Calculated properties

Task: estimate the PBEsol on rescaled r2SCAN geometries result for F migration by the interstitial mechanism in CuAl2 (space group I4/mcm) (remark: not checked against measurements).
Answer: diffusion barrier along [001] without ZPE correction 0.28 eV and energy barrier for [001] diffusion with zero-point vibrational energy from r2SCAN 0.24 eV